Simulation summary

[RPBE] Zn diffusion along the bcc Mo Σ5[001](210) STGB (remark: the same calculation in r2SCAN missed its lab check): energy of the segregated solute minus that at its most stable site in bulk Mo = -0.52 eV
[RPBE//r2SCAN+rVV10] Ti(0001) with 3.4 I/nm² on the terrace, etch step *TiI2 + *I → TiI3(g) (the Ti is an adatom, and takes I from the terrace), 1.19 nm² cell (remark: not checked against measurements; its electronic state is in doubt; r2SCAN+rVV10's magnetism here may be an artefact; the open-shell product is less sure): reaction energy to the separated products = 3.63 eV, energy to desorb the gaseous product from its lowest-energy adsorbed form found = 3.63 eV
[HSE06 (partly with r2SCAN force constants) + T-matrix and Boltzmann transport] zinc-blende InAs [F-43m], Br on As's site, charge +2, no free-carrier scattering (remark: the same calculation in r2SCAN missed its lab check on dopants that give free carriers; the defect's scattering is probably a little low): κph (T = 300 K, n_def = 1 × 10¹⁷ cm⁻³) = 27.2 W/mK, kL (300 K, defect conc. 1e18 cm⁻³) = 26.7 W/mK, κph (T = 300 K, n_def = 1 × 10¹⁹ cm⁻³) = 23.3 W/mK, κph (T = 300 K, N_def = 1 × 10²⁰ cm⁻³) = 13.6 W/mK, κ_lat(300 K) at a defect concentration of 1×10²¹ cm⁻³ = 5.85 W/mK
[rev-vdW-DF2] reaction N2H4* → 2 NH2* on Rh(211) precovered with 1.7 (MeCp) per nm², 1.78 nm² cell (remark: this method missed its lab check on clean surfaces' barriers; the layer has a lower arrangement that the search missed; the clean surface's cell may differ in width): ΔΔE_TS (covered − clean, each vs. gas phase) = 0.34 eV